A V(O)-V(Ti) pair in tetragonal SrTiO3 (I4/mcm, no. 140) (charge -1, spin 1/2, on the O site with 4 Sr and 2 Ti at a mean 2.49 Å, about C1 symmetry, nucleus: Sr with 12 O at 2.64 to 3.02 Å, 3.02 Å from the atom with the most spin) was studied in DD-PBE0 on HSE06 geometries (remark: this charge is never the stable one; some of the distortion may be the host's own), where its CQ(⁸⁷Sr) equals 25.7 MHz and its net unpaired spin inside the atomic Voronoi polyhedron equals 0.000 electrons.